NaIn$_{2}$Br$_{3}$ [Immm] | GAM | polycrystalline transverse sound velocity: 1.144 km/s | Debye characteristic temperature from elastic data: 115.2 K
VMo$_{2}$O$_{8}$ [P$\bar{3}$m1] | GGA-PBEsol | magnetic moment per atom: 0.09 μB/atom